Calculated properties

Task: estimate the HSE06 ΔSCF result for a C atom (bonded to 2 H at 1.08 to 1.10 Å and 2 Si at 1.96 to 1.99 Å; bonded to the added H; 0.7 Å into the amorphous SiO2 from the interface at the Si face (0001) of 4H-SiC) at interstitial H (charge +1; 1.1 Å into the amorphous SiO2 from the interface at the Si face (0001) of 4H-SiC) in a stack of nitrided SiO2 on the (0001) and (000-1) faces of 4H-SiC (remark: atoms' shifts narrowly missed their lab check; one small model of the interface; includes this model's interface dipole).
Answer: C 1s XPS peak shift toward higher binding energy relative to the mean line inside defect-free 4H-SiC 0.95 eV

Q: What does PBEsol ΔSCF on r²SCAN+rVV10 geometries give for a C atom (bonded to O and 2 C, and to Ta of the surface) of intact adsorbed acetone on bare cubic TaN(100), distorted (coverage 0.65 per nm²) (remark: not checked against measurements; the thin slab distorts; the surface is metastable, as it has a lower form; the slab is probably too thin, so it may be 0.4 eV off)?
A: The core-level C 1s binding-energy shift (relative to C bonded to O and 2 C in gaseous acetone, after adding the adsorbate-free surface's work function) is -5.10 eV.

Q: What does PBEsol ΔSCF on r²SCAN+rVV10 geometries give for a C atom (bonded to O and Mo; one of 4 alike) of intact adsorbed Mo(CO)6 on clean Cu(100) surface (coverage 0.99 × 10¹⁴ cm⁻²) (remark: not checked against measurements; at best metastable, as a reacted form is lower)?
A: The C 1s core-level shift (work function of the adsorbate-free surface added) with respect to C bound to O and Mo in gaseous molybdenum hexacarbonyl is -2.52 eV.

Task: estimate the HSE06 ΔSCF on r²SCAN+rVV10 geometries result for a C atom (bonded to 3 H and C; one of 2 alike) of intact adsorbed iPrOH on fluorinated w-ZnO(10-10), 11.9 F nm⁻² (coverage 0.75 × 10¹⁴ cm⁻²) (remark: not checked against measurements; the surface is metastable, as it has a lower form; a bond of the surface opens).
Answer: C 1s core-level shift (CLS) relative to C bonded to 3 H and C in gas-phase iPrOH, averaged over 2 such atoms 0.54 eV

Task: estimate the r²SCAN ΔSCF on r²SCAN+rVV10 geometries result for a C atom (bonded to 2 H and 2 C; one of 2 alike) of intact adsorbed BuNH2 on bare Ru(0001) (coverage 0.99 per nm²) (remark: not checked against measurements).
Answer: core-level C 1s binding-energy shift (relative to C bonded to 2 H and 2 C in gaseous BuNH2, a mean over 2 such atoms, after adding the adsorbate-free surface's work function) -0.62 eV, initial-state part of the C 1s shift (relative to C bonded to 2 H and 2 C in gaseous BuNH2, a mean over 2 such atoms, after adding the adsorbate-free surface's work function) 1.55 eV and final-state (screening) part of the C 1s shift (relative to C bonded to 2 H and 2 C in gaseous BuNH2, a mean over 2 such atoms, after adding the adsorbate-free surface's work function) -2.17 eV

Q: What does r²SCAN ΔSCF on r²SCAN+rVV10 geometries give for a C atom (in C6H14N; bonded to H, N and 2 C; one of 2 alike) of the adsorbed product of the step SiH3(NiPr2) → SiH3* + NiPr2* on p(2×2) asymmetric-dimer reconstruction of clean Ge(100) (coverage 0.78 × 10¹⁴ cm⁻²) (remark: not checked against measurements; the product may have lower forms)?
A: The core-level C 1s binding-energy shift (relative to C bonded to H, N and 2 C in gaseous SiH3(NiPr2)) is -1.03 eV, the initial-state part of the C 1s shift (relative to C bonded to H, N and 2 C in gaseous SiH3(NiPr2)) is 0.56 eV and the final-state (screening) part of the C 1s shift (relative to C bonded to H, N and 2 C in gaseous SiH3(NiPr2)) is -1.59 eV.

Q: What does r²SCAN ΔSCF on r²SCAN+rVV10 geometries give for a C atom (in C2H6ClSi; bonded to 3 H and Si; one of 2 alike) of reacted SiMe2Cl2 (split into C2H6ClSi (on Si and Ti) and Cl (on Ti)) on bare C54-TiSi2(001) (coverage 0.64 per nm²) (remark: not checked against measurements; the thin slab distorts; the surface is metastable, as it has a lower form; other products may be lower)?
A: The core-level C 1s binding-energy shift (relative to C bonded to 3 H and Si in gaseous SiMe2Cl2, after adding the adsorbate-free surface's work function) is -2.11 eV, the initial-state part of the C 1s shift (relative to C bonded to 3 H and Si in gaseous SiMe2Cl2, after adding the adsorbate-free surface's work function) is -0.09 eV and the final-state (screening) part of the C 1s shift (relative to C bonded to 3 H and Si in gaseous SiMe2Cl2, after adding the adsorbate-free surface's work function) is -2.02 eV.

Task: estimate the r²SCAN ΔSCF on r²SCAN+rVV10 geometries result for a C atom (bonded to H and 2 C) of intact adsorbed hexafluoroacetylacetone (enol) on bare β-Ga2O3 (010) surface (coverage 0.73 × 10¹⁴ cm⁻²) (remark: not checked against measurements; the surface is metastable, as it has a lower form; at best metastable, as a reacted form is lower; a bond of the surface opens).
Answer: C 1s binding energy minus that of C attached to H and 2 C in gas-phase hexafluoroacetylacetone -1.00 eV, initial-state part of the C 1s shift (relative to C bonded to H and 2 C in gaseous Hhfac) 0.37 eV and final-state (screening) part of the C 1s shift (relative to C bonded to H and 2 C in gaseous Hhfac) -1.37 eV

Q: What does PBEsol ΔSCF on r²SCAN+rVV10 geometries give for a C atom (bonded to 2 H, N and C; one of 4 alike) of intact adsorbed Hf(NEtMe)4 on Mo(110) surface with a 1/2 ML (2×1) oxygen overlayer in threefold sites (coverage 0.55 × 10¹⁴ cm⁻²) (remark: not checked against measurements; at best metastable, as a reacted form is lower)?
A: The core-level C 1s binding-energy shift (relative to C bonded to 2 H, N and C in gaseous Hf(NEtMe)4, after adding the adsorbate-free surface's work function) is -0.83 eV.

Q: What does PBEsol ΔSCF on r²SCAN+rVV10 geometries give for a C atom (in a molecule with no bond to the surface; bonded to 3 H and Pt; one of 3 alike) of intact adsorbed Pt(MeCp)Me3 on a-Al2O3 (7.2 OH/nm²) (coverage 0.90 × 10¹⁴ cm⁻²) (remark: not checked against measurements; one small patch, and a learned potential made the glass; the surface is metastable, as it has a lower form)?
A: The core-level C 1s binding-energy shift (relative to C bonded to 3 H and Pt in gaseous Pt(MeCp)Me3) is -0.61 eV.

Q: What does HSE06 ΔSCF on r²SCAN+rVV10 geometries give for a C atom (bonded to O and 2 C) of intact adsorbed hexafluoroacetylacetone (enol) on clean GaN(10-10) (coverage 1.01 × 10¹⁴ cm⁻²) (remark: not checked against measurements; at best metastable, as a reacted form is lower; less sure, as electrons probably drifted into a level that the hole pulls down)?
A: The XPS chemical shift of C 1s referenced to C bound to O and 2 C in gaseous Hhfac, with bond lengths to heavy atoms of 1.31, 1.36 and 1.52 Å is -2.14 eV.

Task: estimate the r²SCAN ΔSCF on r²SCAN+rVV10 geometries result for a C atom (in C4H10AlO; bonded to 3 H and Al) of the adsorbed product of the step Si-H* + AlMe2(OiPr) → Si-AlMe(OiPr)* + CH4 on dimerized (100) surface of Si0.5Ge0.5 with (2×1) periodicity and one hydrogen atom adsorbed on each dimer atom (coverage 0.82 × 10¹⁴ cm⁻²) (remark: not checked against measurements; one random arrangement of the alloy; the product may have lower forms).
Answer: C 1s binding energy shift relative to C bonded to 3 H and Al in gas-phase AlMe2(OiPr) -1.27 eV, initial-state part of the C 1s shift (relative to C bonded to 3 H and Al in gaseous AlMe2(OiPr)) 0.37 eV and final-state contribution to the C 1s core-level binding-energy shift relative to C bonded to 3 H and Al in gas-phase AlMe2(OiPr) -1.64 eV

Q: What does HSE06 ΔSCF on r²SCAN+rVV10 geometries give for a C atom (in C6H18N3Ti; bonded to 3 H and N; one of 6 alike) of the adsorbed product of the step O-H* + Ti(NMe2)4 → O-Ti(NMe2)3* + HNMe2 on hydroxylated hexagonal La2O3(0001), with 10.0 OH per nm² (coverage 0.83 per nm²) (remark: not checked against measurements; one of several forms of this termination; the surface is metastable, as it has a lower form; the product may have lower forms; a little less sure, as it converged slowly)?
A: The C 1s core-level shift vs. C bonded to 3 H and N in gas-phase Ti(NMe2)4, averaged over 8 such atoms is -1.52 eV.

Task: estimate the HSE06 ΔSCF on r²SCAN+rVV10 geometries result for a C atom (in C2H5; bonded to 3 H and C) of reacted ZnEt2 (split into C2H5Zn (on Cu and O) and C2H5O (with O from the slab, with no bond to the surface)) on clean Cu2O(111) (coverage 0.81 × 10¹⁴ cm⁻²) (remark: not checked against measurements; another termination may be more stable; the surface is metastable, as it has a lower form; includes a rearrangement of the slab; other products may be lower).
Answer: ΔBE(C 1s) relative to the C bonded to 3 H and C in gaseous diethylzinc 0.10 eV

Task: estimate the r²SCAN ΔSCF on r²SCAN+rVV10 geometries result for a C atom (in C2H6O2Si; bonded to 3 H and O; one of 2 alike) of the adsorbed product of the step O-Si(nPr)(OMe)2* + H → O-Si(OMe)2* + C3H8 (earlier: Si(nPr)(OMe)3 binds at O-H and loses OMe as MeOH) on OH-terminated α-cristobalite SiO2(101) bearing 4.9 single Si–OH groups per square nanometer (coverage 0.61 × 10¹⁴ cm⁻²) (remark: not checked against measurements; the product may have lower forms).
Answer: core-level C 1s binding-energy shift (relative to C bonded to 3 H and O in gaseous Si(nPr)(OMe)3, a mean over 3 such atoms) 0.24 eV, initial-state part of the C 1s shift (relative to C bonded to 3 H and O in gaseous Si(nPr)(OMe)3, a mean over 3 such atoms) 0.88 eV and final-state (screening) part of the C 1s shift (relative to C bonded to 3 H and O in gaseous Si(nPr)(OMe)3, a mean over 3 such atoms) -0.64 eV

Task: estimate the HSE06 ΔSCF on r²SCAN+rVV10 geometries result for a C atom (bonded to H and 2 C) of intact adsorbed Pt(MeCp)Me3 on p(2×2) asymmetric-dimer reconstruction of clean Si(100) (coverage 0.85 × 10¹⁴ cm⁻²) (remark: not checked against measurements; partly dissociated, with a bond stretched by over 18%; at best metastable, as a reacted form is lower).
Answer: core-level C 1s binding-energy shift (relative to C bonded to H, 2 C and Pt in gaseous Pt(MeCp)Me3, 1.43, 1.43 and 2.33 Å from its heavy neighbours) -1.04 eV

Q: What does PBEsol ΔSCF on r²SCAN+rVV10 geometries give for a C atom (bonded to 3 H and C; C-C 1.52 Å) of intact adsorbed GaEt3 on bare β-Si3N4 (0001) surface (coverage 0.67 × 10¹⁴ cm⁻²) (remark: not checked against measurements; the surface is metastable, as it has a lower form; partly dissociated, with a bond stretched by over 18%; at best metastable, as a reacted form is lower)?
A: The C 1s core-level shift with respect to C bound to 3 H and one C in gas-phase triethylgallium is 0.45 eV.

Task: estimate the r²SCAN ΔSCF on r²SCAN+rVV10 geometries result for a C atom (bonded to 3 H and Si; one of 3 alike) of intact adsorbed SiMe3Cl on clean InP(110) (coverage 0.68 × 10¹⁴ cm⁻²) (remark: not checked against measurements).
Answer: ΔEB(C 1s) relative to C bound to one Si and 3 H in gaseous (CH3)3SiCl -0.26 eV, C 1s ΔEi, initial-state part, relative to C bonded to 3 H and Si in gaseous TMCS 0.84 eV and ΔEFS, final-state part of the C 1s CLS referenced to C bound to 3 H and Si in gaseous (CH3)3SiCl -1.10 eV

Q: What does CCSD(T) with a fixed core hole on r²SCAN+rVV10 geometries give for a C atom (bonded to 3 H and C; one of 2 alike) of gaseous diethyl sulfide (Et2S) (isolated, in vacuum)?
A: The C 1s binding energy shift relative to C bonded to 4 H in gas-phase CH4 is -0.14 eV.

Q: What does r²SCAN ΔSCF on r²SCAN+rVV10 geometries give for a C atom (bonded to 3 H and Pt; one of 3 alike) of intact adsorbed Pt(MeCp)Me3 on clean Co(0001) surface (coverage 1.19 × 10¹⁴ cm⁻²) (remark: not checked against measurements; at best metastable, as a reacted form is lower; the hole is probably overscreened in this small cell; a charge-transfer final state, so the main line may lie higher)?
A: The C 1s XPS chemical shift vs. C bonded to 3 H and Pt in gas-phase (MeCp)PtMe3 (adsorbate-free surface work function added) is 0.06 eV and the final-state (screening) part of the C 1s shift (relative to C bonded to 3 H and Pt in gaseous Pt(MeCp)Me3, after adding the adsorbate-free surface's work function) is -1.77 eV.

Q: What does r²SCAN ΔSCF on r²SCAN+rVV10 geometries give for a C atom (bonded to 3 H and N; one of 2 alike) of intact adsorbed HNMe2 on bare, unpassivated (-111) surface of the monoclinic polymorph of ZrO2 (coverage 0.75 × 10¹⁴ cm⁻²) (remark: not checked against measurements)?
A: The ΔEB(C 1s) vs. C bonded to 3 H and N in gas-phase HNMe2 is -0.18 eV, the initial-state part of the C 1s shift (relative to C bonded to 3 H and N in gaseous HNMe2) is 1.11 eV and the final-state (screening) part of the C 1s shift (relative to C bonded to 3 H and N in gaseous HNMe2) is -1.29 eV.

Task: estimate the r²SCAN ΔSCF on r²SCAN+rVV10 geometries result for a C atom (in C5H13O2Si; bonded to 3 H and O; one of 2 alike) of reacted Si(nPr)(OMe)3 (split into C5H13O2Si (on W) and CH3O (on W)) on bare W(110) (coverage 0.67 per nm²) (remark: not checked against measurements; other products may be lower).
Answer: core-level C 1s binding-energy shift (relative to C bonded to 3 H and O in gaseous Si(nPr)(OMe)3, a mean over 3 such atoms, after adding the adsorbate-free surface's work function) -0.88 eV, initial-state part of the C 1s shift (relative to C bonded to 3 H and O in gaseous Si(nPr)(OMe)3, a mean over 3 such atoms, after adding the adsorbate-free surface's work function) 1.50 eV and final-state (screening) part of the C 1s shift (relative to C bonded to 3 H and O in gaseous Si(nPr)(OMe)3, a mean over 3 such atoms, after adding the adsorbate-free surface's work function) -2.38 eV

Task: estimate the r²SCAN ΔSCF on r²SCAN+rVV10 geometries result for a C atom (in C11H24HfN3; bonded to H, 2 C and Hf; one of 5 alike) of reacted HfCp(NMe2)3 (turned into C11H24HfN3 (with H from the slab, on Hf and O)) on hydroxylated monoclinic HfO2(001) surface (7.6 bridging OH/nm²) (coverage 0.95 × 10¹⁴ cm⁻²) (remark: not checked against measurements; other products may be lower).
Answer: C 1s core-level shift (CLS) referenced to the C atom with H, 2 C and Hf neighbors in an isolated HfCp(NMe2)3 molecule 0.10 eV, initial-state part of the C 1s shift (relative to C bonded to H, 2 C and Hf in gaseous HfCp(NMe2)3) 0.99 eV and screening (final-state) part of the C 1s binding-energy shift vs. C bonded to H, 2 C and Hf in gas-phase cyclopentadienyltris(dimethylamido)hafnium -0.89 eV